According to r²SCAN+rVV10, K3AgMg2Cl9 (space group C2/m) has a hole effective mass along b of 0.73 m₀.
According to r2SCAN, FrK2Ga9 (space group I-4m2) has a mh (∥ ab) of 0.19 m₀ and a hole effective mass along the c axis of 1.1 m₀.
According to r²SCAN+rVV10, K4Na2SbAs (space group P-6m2) has a mh (∥ ab) of 1.5 m₀ and a hole effective mass along the c axis of 14 m₀.
According to r²SCAN+rVV10, SrCa2ZnSe4 (space group Cmcm) has a hole effective mass along the c axis of 0.34 m₀, a hole effective mass along b of 1.2 m₀ and a hole mass along the a-axis of 1.7 m₀.
According to r²SCAN+rVV10, TlMg2In2Cl7 (space group C2/m) has a hole effective mass along b of 0.96 m₀ and a hole mass along the a-axis of 1.2 m₀.
At the r2SCAN level, BaSc(BO3)2 (space group C2/c) shows a m* of holes at 3° from the a-axis of 3.5 m₀, a hole effective mass along b of 7.1 m₀ and a m* of holes at 3° from the normal to (001) of 7.9 m₀.
At the r²SCAN+U level, Sr2BiFeO5 (space group Cmc21) shows a hole effective mass along the c axis of 3.0 m₀ and a hole mass along the a-axis of 4.7 m₀.
At the r²SCAN+U+rVV10 level, C3H7CoNO7 (space group P212121) shows a hole mass along the a-axis of 14 m₀ and a hole effective mass along b of 21 m₀.
At the r2SCAN level, Ag(BF4)3 (space group R3c) shows a hole effective mass along the c axis of 18 m₀.
At the r²SCAN+rVV10 level, Cs2NdSmSe4 (space group P2/m) shows a hole mass along the a-axis of 0.55 m₀, a hole effective mass along b of 0.55 m₀ and an effective hole mass along the ab-plane normal of 3.4 m₀.
According to r2SCAN, AgPdO2 (space group P2/m) has a hole effective mass along b of 0.88 m₀, a hole effective mass at 9° from the normal to the bc plane of 1.4 m₀ and a hole effective mass mh* at 9° from [001] of 2.7 m₀.
At the r²SCAN+U level, YbCrO3 (space group Pnma) shows a hole mass along the a-axis of 3.3 m₀, a hole effective mass along b of 4.1 m₀ and a hole effective mass along the c axis of 5.1 m₀.
At the r²SCAN+rVV10 level, SrAs2S4 (space group Cc) shows a m* of holes at 10° from the a-axis of 0.50 m₀, a m* of holes at 10° from the normal to (001) of 1.4 m₀ and a hole effective mass along b of 19 m₀.
According to r²SCAN+rVV10, WMoSe4 (space group Cmm2) has a hole mass along the a-axis of 0.84 m₀, a hole effective mass along b of 0.99 m₀ and a hole effective mass along the c axis of 1.1 m₀.
According to r²SCAN+rVV10, CdZn2Cl6 (space group C2/c) has a hole effective mass along b of 2.8 m₀, a hole effective mass mh* at 14° from [001] of 3.5 m₀ and a hole effective mass at 14° from the normal to the bc plane of 13 m₀.
At the r2SCAN level, Ac2H4Se (space group R-3m) shows a mh (∥ ab) of 0.49 m₀ and a hole effective mass along the c axis of 7.2 m₀.
At the r²SCAN+rVV10 level, C11H17ClO2 (space group P-1) shows a m*h (5° off [111]) of 5.1 m₀ and a m*h (16° off [11−1]) of 8.3 m₀.
At the r²SCAN+rVV10 level, TmYH2Br4 (space group P-6m2) shows a mh (∥ ab) of 1.8 m₀ and a hole effective mass along the c axis of 0.99 m₀.
According to r²SCAN+rVV10, Na2Cu(C5O5)2·6H2O (space group P-1) has a hole mass mh at 7° off the b-axis of 3.1 m₀, a hole effective mass at 28° from the normal to the bc plane of 4.3 m₀ and a m*h (7° off [10−1]) of 14 m₀.
At the r²SCAN+rVV10 level, CsRbGeSe2S (space group C2/m) shows a hole effective mass along b of 1.4 m₀, a m* of holes at 5° from the normal to (001) of 2.9 m₀ and a m* of holes at 5° from the a-axis of 7.2 m₀.
At the r²SCAN+rVV10 level, RbLa2AgS4 (space group Cmcm) shows a hole mass along the a-axis of 0.55 m₀, a hole effective mass along the c axis of 2.4 m₀ and a hole effective mass along b of 14 m₀.
At the r²SCAN+rVV10 level, Fr2PaOCl5 (space group I4mm) shows a mh (∥ ab) of 15 m₀ and a hole effective mass along the c axis of 7.0 m₀.
At the r²SCAN+U+rVV10 level, Cs3AgCo2Cl8 (space group P-3m1) shows a mh (∥ ab) of 2.4 m₀.
According to r²SCAN+rVV10, YScH2Cl4 (space group P-6m2) has a mh (∥ ab) of 2.7 m₀ and a hole effective mass along the c axis of 5.5 m₀.
According to r²SCAN+rVV10, Rb3Np3ZrS8 (space group R-3m) has a mh (∥ ab) of 0.75 m₀ and a hole effective mass along the c axis of 22 m₀.
At the r²SCAN+U+rVV10 level, TlSrTiCl6 (space group Cc) shows a hole effective mass along b of 4.5 m₀, a m*h (3° off [10−1]) of 6.8 m₀ and a m*h (24° off [101]) of 13 m₀.
According to r2SCAN, K3Ba2PuO6 (space group C2/m) has a hole effective mass along b of 4.6 m₀, a hole effective mass at 2° from the normal to the bc plane of 10 m₀ and a hole effective mass mh* at 2° from [001] of 41 m₀.
At the r²SCAN+U level, Mg2NiWO6 (space group P21/c) shows a hole effective mass along b of 3.0 m₀, a m* of holes at 3° from the a-axis of 3.3 m₀ and a m* of holes at 3° from the normal to (001) of 9.3 m₀.
At the r2SCAN level, K3Ca2NpO6 (space group C2/m) shows a m*h (17° off [10−1]) of 18 m₀ and a m*h (13° off [101]) of 24 m₀.
According to r2SCAN, y-Y2Si2O7 has a hole effective mass along b of 2.8 m₀, a hole effective mass mh* at 30° from [001] of 8.5 m₀ and a hole effective mass at 30° from the normal to the bc plane of 19 m₀.
According to r2SCAN, Zr2FePdBi2 (space group I-42d) has a mh (∥ ab) of 1.3 m₀ and a hole effective mass along the c axis of 9.2 m₀.
According to r²SCAN+rVV10, C13H9BrOS (space group P21) has a hole effective mass along b of 1.8 m₀ and a hole mass along the a-axis of 23 m₀.